{"formula": "interstitial hydrogen close to the interface of nitridated SiO₂ on the polar faces of 4H-SiC", "case": "0.3 Å into the amorphous SiO2 from interface 2, the C face, (000-1), of 4H-SiC against nitrided SiO2, bonded to 1 N at charge +1, bonded to 1 C at charge -1, Fermi level at the VBM of 4H-SiC, against H2 molecules", "xc": "HISS", "remark": "one site in one model; not checked against measurements", "formation energy (charge +1) [eV]": -1.85}
{"formula": "amorphous InGaZnO_x (In/Ga/Zn molar ratio 2/1/3)", "case": "In atom (bonded to 4 O; 3.06 Å from the defect) at interstitial H (charge -1; as H on metal; nearest metals Zn at 1.6 Å, In at 1.9 Å, In at 3.1 Å, In at 3.3 Å and Zn at 3.5 Å)", "xc": "r2SCAN", "remark": "not checked against measurements; a learned potential made the glass; usually not the lowest form at this charge; without the cell's charged background, about 0.2 eV higher per unit of positive charge; with the core hole its sign may differ", "initial-state In 1s binding-energy shift (relative to its element's mean in the defect-free film) [eV]": 0.07, "initial-state In 1s binding-energy shift (relative to the same atom without the defect) [eV]": 0.01}
{"formula": "Re_2 on Si(100)-(2×1) fully terminated by H at one H per dimer atom", "case": "putative global minimum, including any reaction with the surface", "xc": "r²SCAN+rVV10", "remark": "it reacts with the surface, and a lower structure may well be missing", "shortest Re-Re distance within the cluster [Å]": 2.27, "shortest distance to a surface H atom [Å]": 1.65, "net Bader charge on the cluster [e]": 0.69, "net Hirshfeld spin moment on the cluster [μB]": 0.0, "adhesion energy against the free cluster frozen in this shape (positive if bound) [eV]": 8.06}
{"formula": "Zr in hcp Ru at the symmetric tilt grain boundary with boundary plane (112̄1) and rotation axis [11̄00]", "case": "in the boundary plane on an Ru site, 1 solute per 0.84 nm²", "xc": "r2SCAN", "remark": "this method missed its lab check", "segregation energy from a substitutional site in bulk Ru (negative if bound) [eV]": -0.33}
{"formula": "tetragonal molybdenum silicide MoSi₂", "sg": "I4/mmm", "case": "vacancy-mediated migration of niobium, Mo-site substitutional–vacancy pair, vacancy also on the Mo site", "xc": "optB86b-vdW on r²SCAN geometries", "remark": "not checked against measurements; may not be converged with the cell's size; a structure wasn't relaxed in its final electronic state", "solute-vacancy binding energy (positive if they attract) [eV]": 0.03}
{"formula": "interstitial Mo in amorphous TiSi₂O₆", "case": "q = +2 e, averaged over the simulation cells", "xc": "PBEsol on r²SCAN geometries", "remark": "not checked against measurements; a learned potential made the glass; an electronic state is unsure", "barrier to migrate 10 Å from its lowest site [eV]": 2.39}
{"formula": "amorphous InGaZnO_x (In/Ga/Zn molar ratio 5/1/6)", "case": "O atom (bonded to 2 In and 2 Zn; 3.64 Å from the defect) (the higher in shift of 2 such) at an O vacancy with one H 3.2 Å away (charge -1; as H on metal; the missing O was bonded to 1 In, 1 Ga and 1 Zn; the metals nearest to the vacant site are In at 1.7 Å, In at 2.0 Å, In at 2.3 Å, Zn at 2.3 Å and Zn at 3.7 Å)", "xc": "r2SCAN", "remark": "not checked against measurements; a learned potential made the glass; the structure isn't a minimum in HSE06; metals trap two of the electrons, and in HSE06 such forms are almost never as stable as charge +1; without the cell's charged background, about 0.2 eV higher per unit of positive charge; with the core hole its sign may differ", "initial-state O 1s binding-energy shift (relative to its element's mean in the defect-free film) [eV]": 0.54, "initial-state O 1s binding-energy shift (relative to the same atom without the defect) [eV]": 0.14}
{"formula": "gaseous MoCl6", "case": "name: molybdenum hexachloride", "xc": "binary-encounter-Bethe (BEB) theory on G0W0 levels//ωB97X-D3(BJ)", "remark": "not checked against measurements", "electron-impact ionization rate coefficient (Maxwellian electrons, kT = 2 eV) [m³/s]": 5.1e-16, "electron-impact ionization rate coefficient (Maxwellian electrons, kT = 3 eV) [m³/s]": 4.9e-15, "electron-impact ionization rate coefficient (Maxwellian electrons, kT = 5 eV) [m³/s]": 3.5e-14, "electron-impact ionization rate coefficient (Maxwellian electrons, kT = 10 eV) [m³/s]": 1.9e-13}
{"formula": "Al(CH3CH(CH2)CH3)2(dmap) adsorbed on Al-terminated Ni2Al3(10-11)", "case": "dmap: 1-dimethylamino-2-propoxide", "xc": "optB88-vdW//rev-vdW-DF2", "remark": "the same calculation in rev-vdW-DF2 missed its lab check", "adsorption energy (negative if bound) [eV]": -2.16, "formation energy (against Al(s), CH4(g), H2O(g), NH3(g) and H2(g)) [eV]": 5.57}
{"formula": "AlSb (space group F-43m) doped with 2.7×10²⁰ cm⁻³ Mg occupying 1.56% of the Al sublattice", "case": "periodic dopant array, charge state q = 0, cell fixed to the undoped r2SCAN+rVV10 lattice, no SOC", "xc": "TASK on r²SCAN geometries", "remark": "not checked against measurements", "number of free holes per dopant": 1}
{"formula": "corundum (Al₂O₃)", "case": "La_Al-Oᵢ, charge state 0, C1 symmetry", "xc": "PBEsol at r²SCAN's lattice", "bond length O-O (at the defect) [Å]": 1.430}
{"formula": "tetragonal Al₃Ti intermetallic", "sg": "I4/mmm", "case": "freestanding 1.83-nm-thick (112)-oriented thin film, D0_22, 8 atomic layers thick, T = 300 K, transport along [11̄0]", "xc": "RPBE on rescaled r²SCAN geometries", "remark": "not checked against measurements; functionals differ widely on its moments", "ballistic conductance per width [G₀/nm]": 7.59, "ballistic conductance per cross-sectional area [×10¹⁵ S/m²]": 0.317, "ratio to the bulk's ballistic conductance per area": 0.663, "ratio to the bulk's conductivity (at the same constant relaxation time)": 0.396}
{"formula": "non-crystalline Ga₂O₃", "case": "O atom (bonded to 3 Ga; 3.19 Å from the defect) at an O vacancy holding one H (charge +1; as H on metal; the missing O was bonded to 3 Ga; nearest metals Ga at 1.7 Å, Ga at 1.9 Å, Ga at 2.3 Å, Ga at 3.0 Å and Ga at 3.7 Å)", "xc": "HSE06 on r²SCAN geometries", "remark": "such values missed their lab check; a learned potential made the glass", "quadrupole coupling C_Q of ¹⁷O [MHz]": 5.13}
{"formula": "single Rh atom adsorbed at a close-packed step of Au(100)", "xc": "transition-state theory on r²SCAN+rVV10", "remark": "this method missed its lab check on barriers; the adatom is metastable, as it's lower once it enters or rearranges the surface; functionals disagree on its spin", "rate per path of hopping along the step's foot (25 °C) [s⁻¹]": 640, "rate per path of hopping along the step's foot (100 °C) [s⁻¹]": 59000, "rate per path of hopping along the step's foot (250 °C) [s⁻¹]": 1e+07, "rate per path of hopping along the step's foot (400 °C) [s⁻¹]": 1.8e+08}
{"formula": "SiHMe3 adsorbed on hydroxylated wurtzite ZnO(10-10), with 3.0 terminal OH, 3.0 bridging OH and 3.0 H2O per nm²", "case": "coverage 0.75 × 10¹⁴ cm⁻², molecular state", "xc": "ωB97M-V//r²SCAN+rVV10", "remark": "not checked against measurements", "adsorption energy (negative if bound) [eV]": -0.53}
{"formula": "adsorbate-free Ir(111)", "case": "O atom (bonded to 3 Ir of the surface) of the adsorbed product of the step OMe* → O* + CH3* (earlier: OMe is adsorbed alone), adsorbed at an areal density of 0.98/nm²", "xc": "r²SCAN ΔSCF on r²SCAN+rVV10 geometries", "remark": "not checked against measurements; the product may have lower forms", "core-level O 1s binding-energy shift (relative to O bonded to H and C in gaseous MeOH, after adding the adsorbate-free surface's work function) [eV]": -3.43, "initial-state part of the O 1s shift (relative to O bonded to H and C in gaseous MeOH, after adding the adsorbate-free surface's work function) [eV]": 2.49, "final-state (screening) part of the O 1s shift (relative to O bonded to H and C in gaseous MeOH, after adding the adsorbate-free surface's work function) [eV]": -5.92}